Simulation summary

compound	symmetry	system	theory	volume [Å³/atom]
tetragonal Pd6Si	P4/mmm, #123	at 6 GPa	PET-OMat-S (machine-learned potential)	14.9